Computed values

Al (space group Fm-3m, no. 225), He interstitial at the (111) intrinsic stacking fault; PBEsol on rescaled r2SCAN geometries (VASP) (remark: not checked against measurements); segregation energy (on the lowest site in the fault, negative if bound): -0.233 eV
Cu (space group Fm-3m, no. 225), platinum at a substitutional copper site at the extrinsic stacking fault on the (111) plane; r²SCAN (remark: not checked against measurements); segregation energy (on the site nearest the fault plane, negative if bound): 0.012 eV; segregation energy (on the lowest site near the fault, negative if bound): 0.001 eV
GaN (space group P63mc, no. 186), Cu on an interstitial site at the growth-type I1 stacking fault on (0001), charge state +1; r²SCAN (remark: not checked against measurements); segregation energy (on the lowest site in the fault, negative if bound, from the side of the polar fault on which the guest's energy is lower): -0.090 eV
SiC (space group P63mc, no. 186), substitutional Tl on the Si site at the (4,4) quadruple Shockley stacking fault on the (0001) plane, 4H, Zhdanov sequence towards the Si face, q = -1; PBEsol on rescaled r2SCAN geometries (VASP) (remark: not checked against measurements; uncertain by about 0.01 eV from the potential step across the fault); segregation energy (on the site nearest the fault plane, negative if bound, from the bulk's hexagonal site, from the side of the polar fault on which the guest's energy is lower): 0.115 eV
ZnO (space group P63mc, no. 186), substitutional Co on the Zn site at the (10-10) IDB*, charge state 0; HSE06 on r2SCAN geometries (remark: not checked against measurements); segregation energy (on the site nearest the fault plane, negative if bound): 0.000 eV
RuAl (space group Pm-3m, no. 221), Al vacancy at the (112) antiphase boundary, shift vector 1/2[11-1], laterally offset from the ideal fault structure; RPBE on r2SCAN geometries (remark: not checked against measurements); segregation energy (on the site nearest the fault plane, negative if bound): -1.853 eV
AlAs (space group F-43m), Be on Al's site at the antiphase boundary on (110), after sliding sideways from the ideal structure, charge -1; r²SCAN (remark: not checked against measurements); segregation energy (on the site nearest the fault plane, negative if bound): 0.162 eV; segregation energy (on the lowest site near the fault, negative if bound): -0.011 eV
Al3Sc (space group Pm-3m, no. 221), Mn substituting for Sc at the (111) antiphase boundary, R = 1/2[1-10]; PBEsol on r2SCAN geometries (remark: not checked against measurements; the reference site may not be converged); segregation energy (on the site nearest the fault plane, negative if bound): -0.534 eV
Ir (space group Fm-3m, no. 225), Ir-site Cu at the (111) ISF; PBEsol on r2SCAN geometries (remark: not checked against measurements); segregation energy (on the site nearest the fault plane, negative if bound): -0.281 eV
AlSb (space group F-43m, no. 216), Al-site Ti at the (111) ISF, charge state +1; r2SCAN (VASP) (remark: not checked against measurements; uncertain by about 0.005 eV from the potential step across the fault); segregation energy (on the site nearest the fault plane, negative if bound, from the side of the polar fault on which the guest's energy is lower): -0.052 eV
InAs (space group F-43m, no. 216), In-site Al at the (111) ISF, charge state 0; PBEsol on rescaled r2SCAN geometries (VASP) (remark: not checked against measurements); segregation energy (on the site nearest the fault plane, negative if bound): 0.005 eV; segregation energy (on the lowest site near the fault, negative if bound): -0.007 eV
Pt (space group Fm-3m, no. 225), Pt-site Cu at the (111) ISF; r²SCAN (remark: not checked against measurements); segregation energy (on the site nearest the fault plane, negative if bound): 0.051 eV; segregation energy (on the lowest site near the fault, negative if bound): -0.024 eV
BN (space group F-43m, no. 216), substitutional Sn solute on the N site at a coherent (111) twin boundary, rotational twin, charge state -1; HSE06 on r2SCAN geometries (remark: not checked against measurements); segregation energy (on the site nearest the fault plane, negative if bound, from the side of the polar fault on which the guest's energy is lower): -0.287 eV
Ru (space group P63/mmc), Y on Ru's site at the I2 stacking fault on (0001); RPBE on r2SCAN geometries (remark: not checked against measurements; the reference site may not be converged); segregation energy (on the site nearest the fault plane, negative if bound): -0.934 eV
InP (space group F-43m, no. 216), Ga substituting for In at the (110) antiphase boundary, with an in-plane translation away from the ideal structure, q = 0; PBEsol on r2SCAN geometries (remark: not checked against measurements; the reference site may not be converged); segregation energy (on the site nearest the fault plane, negative if bound): -0.024 eV
GaSb (space group F-43m), S on Sb's site at the intrinsic stacking fault on (111), charge +1; HSE06 on r2SCAN geometries (remark: not checked against measurements); segregation energy (on the site nearest the fault plane, negative if bound, from the side of the polar fault on which the guest's energy is lower): -0.004 eV